Computed values

| formula | symmetry | system | method | remark | result |
|---|---|---|---|---|---|
| tetragonal V7Ge | I4/mmm, #139 | (100) facet, film thickness 6.3 Å | r2SCAN meta-GGA | - | γ_surf 2.58 J/m^2 |
| rhombohedral PdNi2Sn4 | R-3m, #166 | - | AM05 | doubtful: it includes the strain energy of another functional's geometry | ΔHf -0.25 eV atom⁻¹ |
| trigonal Hf2NbC3 | P-3m1, #164 | (10-10) facet, film thickness 5.6 Å | DFT (PBEsol) | - | electron work function 3.66 eV |
| tetragonal Ba9SrCa2 | P4/mmm, #123 | neutral strontium on the barium site (SrBa) (site 2 of 4), 24-atom simulation cell | BEEF-vdW | - | DOS near EF (about ±0.4 eV) 1.516 states/eV per atom |
| cubic MgPd2Sb | Fm-3m, #225 | bismuth dopant on an antimony site (BiSb), 1/8 substitution | HLE17 | - | DOS near EF (about ±0.4 eV) 0.293 states/eV per atom |
| AgAlS2 | Pna21 | (100) surface, 6.6 Å film | HSE06 hybrid DFT | - | γ_surf 0.26 J/m^2 |
| orthorhombic AgInS2 | - | (100) facet, film thickness 14.0 Å | r2SCAN+D4 | - | γ_surf 0.54 J/m^2 |
| monoclinic Ga3AlP2Sb2 | C2, #5 | neutral gallium on the antimony site (GaSb), 32-atom simulation cell | DD-PBE0 | doubtful: the moment doesn't fit the electron count, so bands are partly filled on this k-mesh | calculated width of the largest electronic gap close to EF 0.668 eV; calculated gap between the highest occupied and lowest unoccupied levels 0.000 eV; net magnetic moment of the simulation cell (spin only) 1.5 μ_B; highest spin moment of any atom 0.214 μ_B |
| cubic ScIrCoGa | F-43m, #216 | (110) facet, film thickness 12.9 Å | BLYP | - | electron work function 3.84 eV |
| CaMn2As2 | P-3m1 | - | r2SCAN+rVV10 | - | highest spin moment of any atom 4.157 μ_B |
| Mg3Zn5S5Se3 | P3m1 | neutral Zn vacancy (site 2 of 5), 48-atom cell | r2SCAN meta-GGA | - | average outward breathing displacement of the defect's nearest neighbours 0.031 Å; maximum change in position of a host atom 0.168 Å |
| Nb2C | P-3m1 | Cd substituting for Nb, 1 in 18 | r2SCAN+SOC | - | substitution energy E_sub 2.85 eV |
| cubic MnRuCoGa | F-43m, #216 | (110) facet, film thickness 8.2 Å | r2SCAN meta-GGA | - | electron work function 4.60 eV |
| rhombohedral CaLaTi2O6 | R32, #155 | neutral calcium on the lanthanum site (CaLa), 40-atom simulation cell | DFT (PBEsol) | - | average outward breathing displacement of the defect's nearest neighbours -0.032 Å; maximum change in position of a host atom 0.034 Å |
| tetragonal SrScAs | P4/nmm, #129 | (100) facet, film thickness 19.1 Å | DFT (PBEsol) | - | electron work function 3.19 eV |
| tetragonal LaNi4Ge2 | I4/mcm, #140 | (101) facet, film thickness 13.1 Å | optPBE-vdW | - | DOS near EF (about ±0.2 eV) 0.697 states/eV per atom |
| tetragonal Fe2IrAl3 | P4/mmm, #123 | (110) facet, film thickness 8.2 Å | r2SCAN meta-GGA | doubtful: it includes the strain energy of another functional's geometry | γ_surf 1.90 J/m^2 |
| Ti4RhAg | - | thin film exposing the (110) face, around 8 angstroms thick, outermost rhodium swapped out for copper | DFT (PBEsol) | - | calculated band gap 0.00 eV |
| triclinic Ti2Pd5 | P-1, #2 | zirconium dopant on a titanium site (ZrTi), 1/8 substitution | r2SCAN meta-GGA | - | substitution energy E_sub -0.27 eV |
| La3RhAu | - | thin film exposing the (110) face, slab thickness of about 12 Å, surface indexed in the ordered cell | DFT (PBEsol) | - | DOS near EF (about ±0.2 eV) 1.113 states/eV per atom |
| tetragonal In2GaAlTe4 | I-42m, #121 | lead dopant on an indium site (PbIn), 1/8 substitution | r2SCAN+rVV10 | doubtful: the cell's symmetry or starting geometry may have kept it from a lower structure | substitution energy E_sub 0.24 eV |
| La2CoAlO6 | R-3 | (11-20) surface, 8.0 Å film | HISS | - | electron affinity (EA) 3.57 eV |
| rhombohedral CdZn3SeTe3 | R3m, #160 | indium dopant on a cadmium site (InCd), 1/4 substitution | AM05 | doubtful: it includes the strain energy of another functional's geometry | substitution energy E_sub 0.95 eV |
| monoclinic Ca2Ir2Al3 | C2/m, #12 | (100) facet, film thickness 9.4 Å | HSE06 hybrid DFT | - | calculated band gap 0.00 eV |
| monoclinic ZrTaSnSe6 | Cm, #8 | freestanding sheet, 2-layer | TM | doubtful | electron work function 5.29 eV |
| tetragonal Co2CuAl2 | I4/mmm, #139 | - | vdW-DF2 | - | net spin moment 0.48 μB/atom |
| Co2Ga2Ge | P-3m1 | - | HISS+SOC | - | DOS near EF (about ±0.2 eV) 0.403 states/eV per atom |
| monoclinic Pd2AsSe | P21/c, #14 | - | optB88-vdW | - | DOS near EF (about ±0.4 eV) 0.484 states/eV per atom |
| CdCl2-type NiO2 | - | freestanding sheet, 2-layer | rVV10 | - | cleavage energy 0.45 J/m^2 |
| monoclinic Ga2Al5N7 | C2/m, #12 | - | PET-MAD-S 1.6+D3(BJ) (machine-learned potential) | - | bulk modulus B 259 GPa |
| monoclinic In3Al3As4Sb2 | Cm, #8 | neutral vacant antimony site (VSb) (next to 4 Al), 36-atom simulation cell, with respect to the elemental phases | PET-OMAD-S (machine-learned potential) | - | formation energy 2.88 eV |
| orthorhombic Ta2Ti3WRu6 | Immm, #71 | - | DFT (PBEsol) | - | DOS near EF (about ±0.4 eV) 0.709 states/eV per atom; ΔE_mix vs. Immm Ta5WRu6 and Immm Ti5WRu6 38.72 meV per atom |